formula & symmetry & system & method & result & experiment \\
\hline
beta-tin nitride & - & (0001) surface, 8.6 Å thick film & r2SCAN & surface energy per unit area 1.8 J/m2 & - \\
tetragonal Pd$_2$CaAs$_2$ & I4/mmm, #139 & (100) surface, 8.6 Å thick film & WC & calculated band gap 0.0 eV & bulk Pd2CaAs2 (ThCr2Si2 type, collapsed tetragonal, I4/mmm): band gap 0 eV (a metal, no gap) \\